Computed values

Task: estimate the MACE-MPA-0 (machine-learned potential) result for Mn2NiCu (R3m) (+2.4% shear strain between [0001] and [11-20]).
Answer: energy relative to the unstrained cell 1.203 meV/atom and shear stress 1.425 GPa

Q: What does PET-OMAD-S (machine-learned potential) give for ScBiO$_2$Te (I4mm) (under biaxial strain of -2% in the (110) plane)?
A: The energy relative to the unstrained cell is 8.615 meV/atom and the mean in-plane stress, positive in tension is -3.898 GPa.

Task: estimate the SevenNet-0 (machine-learned potential) result for WGeSi (Cm) ([010] axis strained uniaxially by +2%).
Answer: energy relative to the unstrained cell 3.187 meV/atom and uniaxial stress, positive in tension 3.525 GPa

Task: estimate the PET-OMat-S (machine-learned potential) result for Ru$_3$Ir (Pmm2) (under biaxial strain of +4.5% in the (001) plane).
Answer: energy relative to the unstrained cell 100.5 meV/atom and mean in-plane stress, positive in tension 23.62 GPa